Computed values

We ran r²SCAN on the ytterbium germanide YbGe2 (#191) and found that its ΔHf is -0.47 eV per atom.
When ZrGeF6 (Fm-3m) is calculated with HSE06, the computed energy gap is 6.02 eV.
We ran r²SCAN on RuCu4Zn2 (R-3m) and found that its net magnetization is 0.00 μB per atom.
We ran vdW-DF-cx on the lanthanum gallium iodide La2GaI2 (#164) and found that its calculated density is 5.57 g/cm3, its E_hull (compound itself excluded from the hull) is 112 meV atom⁻¹ and its Fermi-level density of states is 0.46 per eV per atom.